First-principles data

Formula & Space group & Theory & Result \\
\hline
monoclinic Ni$_2$V$_4$O$_9$ & Cc & hybrid DFT (HSE06) & computed least direct gap 1.99 eV; density 5.23 g/cm³; energy above competing phases 26 meV/atom \\
(100) cubic ordered Mg$_{0.25}$Zn$_{0.75}$Te surface & P-43m & DFT (r2SCAN) & adsorption energy of NH3 by r2SCAN -0.83 eV \\